Calculated properties

formula & case & method & remark & result \\
\hline
substitutional Br on the S site in freestanding GaS monolayer & - & HSE & a lower bound, as the guest's own compounds aren't counted; not checked against measurements & formation energy when neutral (Ga-rich, with Br from solid Br) 0.23 eV; formation energy when neutral (S-rich, with Br from solid Br) 1.78 eV \\
SiHF2 adsorbed on Ni-terminated δ-Ni2Si(100) (axes b < a < c) & - & optB88-vdW//rev-vdW-DF2 & the same calculation in rev-vdW-DF2 missed its lab check & formation energy (against HF(g), SiH4(g) and H2(g)) -3.93 eV \\
B20 RhSi & - & RPBE & not checked against measurements & product ρλ of resistivity and mean free path (constant mean free path) 72.5 ×10⁻¹⁶ Ω m² \\
InGaZnO$_{4}$:Y (R3m, 25% substitution on the In site, [Y] = 3.1×10²¹ cm⁻³) & crystal with Ga and Zn in separate layers, periodic array of neutral dopants, at the undoped r2SCAN lattice, no spin-orbit coupling & LAK on r²SCAN geometries & not checked against measurements & band velocity relative to the undoped band's (corrected for the array's band folding, conduction band, at the level that one electron per dopant would reach) 1; spectral weight kept by the unfolded band (conduction band, at the level that one electron per dopant would reach) 92 %; share of the band on Y (conduction band, at the level that one electron per dopant would reach) 1.8 %; share of the band on the replaced atom before doping (conduction band, at the level that one electron per dopant would reach) 5.9 % \\
non-crystalline Ga$_{2}$O$_{3}$ & Ga atom (neighbours O at 1.84, 1.89, 1.93, 2.03 and 2.07 Å; nearest metal Ga at 2.91 Å; 5.22 Å from the defect) at an O vacancy (charge +1; the missing O was bonded to 3 Ga; nearest metals Ga at 1.9 Å, Ga at 2.2 Å, Ga at 2.6 Å, Ga at 2.7 Å and Ga at 2.9 Å) & r²SCAN & a learned potential made the glass; this form is never the stable one in HSE06 & net s spin on the atom (in its PAW sphere) 0.003 electrons; net p spin on the atom (in its PAW sphere) 0.001 electrons; net d spin on the atom (in its PAW sphere) 0.001 electrons \\
gaseous Ti(SiH3)F3 & - & ωB97X-D3(BJ) & - & dipole moment 0.55 D \\
a free-standing (100) film of 6 cation layers cut from brookite (Pbca) TiO2 & indexed on a 9.2 × 5.4 × 5.1 Å cell, with 3 H2O taken up on each face per 28 Å² cell & LDA on r²SCAN+rVV10 geometries & not checked against measurements; some molecules are loosely bound and turn easily; sensitive to the arrangement of H & magnitude of the difference between its faces' vacuum levels 0.02 eV \\
hydrogen-terminated Si(001)-2×1 surface with one gallium atom on the nearest equivalent top-layer site that is not bonded to the reacting site & reaction H* + H* → H2(g) (recombinative desorption) at the two atoms of one dimer (Si-H and Si-H), no H on Ga, 2.36 nm² cell & transition-state theory on HSE06-D3(BJ)//r²SCAN+rVV10 & r2SCAN+rVV10 missed its lab check on barriers & log10 of the rate constant of crossing the barrier in s⁻¹ (400 °C) -5.8; log10 of the rate constant of crossing the barrier in s⁻¹ (600 °C) -1.4; log10 of the rate constant of crossing the barrier in s⁻¹ (800 °C) 1.4; log10 of the rate constant of crossing the barrier in s⁻¹ (1000 °C) 3.3 \\
gas-phase dissociation ZnMeI → ZnI + CH3 & - & ωB97M-V//ωB97X-D3(BJ) & not checked against measurements & bond dissociation energy at 0 K 3.09 eV \\
a Ge dangling bond (backed by two Ge and one O) near the interface of Al2O3 on Ge(001) & 0.3 Å into the Ge from interface 2, the lower (001) face of Ge against Al2O3, total charge +1, reaction: among the atoms of Ge-H + H in a bond of the channel, a step that breaks Ge-H, Ge-H, Ge-H and O-Al and forms Ge-H, Ge-Ge and O-H & HISS & one path at one site in one model; not checked against measurements & energy of the initial state relative to the neutral dangling bond alone, H2 in the gas and a hole at the valence edge of Ge 0.36 eV; energy of the final state relative to the neutral dangling bond alone, H2 in the gas and a hole at the valence edge of Ge -2.02 eV \\
a-InGaZnO (In:Ga:Zn = 10:1:1) & In atom (bonded to 6 O; to 5 O without the defect; 3.63 Å from the defect) at an O vacancy holding one H (charge -1; as H on metal; the missing O was bonded to 3 In; nearest metals In at 2.1 Å, In at 2.2 Å, In at 2.4 Å, Ga at 2.9 Å and In at 3.5 Å) & LAK on r²SCAN geometries & such values missed their lab check, which had only other elements; a learned potential made the glass; it may ionize in a larger cell; metals trap two of the electrons, and in HSE06 such forms are almost never as stable as charge +1; includes a lasting rearrangement of the glass & quadrupole coupling C_Q of ¹¹⁵In 221 MHz \\
NO(ads) on NbSi$_{2}$(10$\bar{1}$2) with Si termination & - & detailed balance with unit sticking on RPBE//rev-vdW-DF2 & the same calculation in rev-vdW-DF2 missed its lab check on binding energies; the surface itself rearranges; some starts fell apart, so it may be short-lived & log10 of the desorption rate constant in s⁻¹ (200 °C) -3.3; log10 of the desorption rate constant in s⁻¹ (300 °C) 0.2; log10 of the desorption rate constant in s⁻¹ (400 °C) 2.7 \\